Simulation summary

m-hafnium dioxide, Hg dopant on a Hf site (Hg_Hf), charge -1, spin 1/2, about C1 symmetry, nucleus: O with 3 Hf at 2.05 to 2.14 Å, 2.67 Å from the atom with the most spin by HSE06 → ¹⁷O HFC principal value A_ii (lowest in magnitude) 0.58 MHz, ¹⁷O HFC principal value A_ii (second largest in magnitude) 0.79 MHz, ¹⁷O principal hyperfine coupling constant (largest in magnitude) -13.6 MHz, core correction A_1c to the ¹⁷O Fermi-contact hyperfine coupling 3.95 MHz